Crystal, Symmetry, System, Functional, Remark, Surface energy σ [J m⁻²]
tetragonal AlGaMo, "I41md, No. 109", (001) face, r2SCAN meta-GGA, -, 1.68
hexagonal WTa6N7, "P-6, No. 174", (21-30) face, r2SCAN meta-GGA, -, 3.03
orthorhombic Ru2ThSi2, "Fddd, No. 70", (100) face, r2SCAN meta-GGA, -, 1.75
rhombohedral ZnCdS2, "R32, No. 155", (10-10) face, r2SCAN+rVV10, -, 0.37
tetragonal V4Ni4SrBaO16, "I-4c2, No. 120", (110) face, r2SCAN+U, -, 1.09
cubic Fe8Mn3Si5, "Pm-3m, No. 221", (110) face, r2SCAN meta-GGA, -, 2.24
rhombohedral CaSe, "R-3m, No. 166", (01-18) face, r2SCAN meta-GGA, -, 0.67
hexagonal MgLiSb, "P63mc, No. 186", (10-10) face, r2SCAN+rVV10, -, 0.59
orthorhombic Sn3Ga5In7Zr5, "F222, No. 22", (051) face, DFT-LDA, -, 1.20
triclinic Al2TlKAs4S10, "P1, No. 1", (2-32) face, r2SCAN meta-GGA, perhaps lowered by a distortion, 0.28
Na2Sr5Ca4Sn3O4, Cmmm, (010) surface, r2SCAN+rVV10, -, 0.96
Mn4Rh6O19, P-1, (011) surface, r2SCAN meta-GGA, -, 1.70